Calculated properties

Calculations on PdNiGe2 (P21/m) with OFR2 yield a near-Fermi-level density of states (DOS, window half-width ≈ 0.4 eV) of 0.336 states/eV per atom.
Calculations on a Ti-on-vanadium substitution (Ti_{V}) (site 2 of 2) in V4InC2As (No. 187) (1 out of 16) with HSE06 yield a near-Fermi-level density of states (DOS, window half-width ≈ 0.4 eV) of 0.423 states/eV per atom.
Calculations on the (11-20) face of SrAs (No. 187) (14.4 Å thick film) with PBEsol yield a calculated E_gap of 0.00 eV.
Calculations on ordered Hf0.5Zr0.5N (No. 187) with AM05 yield a near-Fermi-level density of states (DOS, window half-width ≈ 0.4 eV) of 0.257 states/eV per atom.